- HfSnS2Te2 (P3m1), Cl replacing Te (site 4 of 4), substituted fraction x = 1/12: SCAN+rVV10 (remark: doubtful: it includes the strain energy of another functional's geometry) ΔE_sub -1.4 eV
- Zr3Cr8Al (P3m1), Hf replacing Zr (next to 12 Cr and 4 Zr), substituted fraction x = 1/9: PBEsol ΔE_sub -0.2 eV